Computed values

When TaNbCo6 in P4/mmm (+2.4% uniaxial strain along [001]) is calculated with DFT (PBEsol), the density of states within about 0.2 eV of the Fermi energy is 1.073 states/eV per atom. We ran DFT (PBE) on CdMgTe2 in P3m1 ([1-100], [0001] shear strain component = +4.5%) and found that its calculated E_g (direct) is 1.211 eV.